HSE12s+SOC predicts that Al3LaSc2(110) [P4/mmm, tetragonal] (7.3 Å film) has a density of states within about 0.2 eV of the Fermi energy of 0.772 states/eV per atom.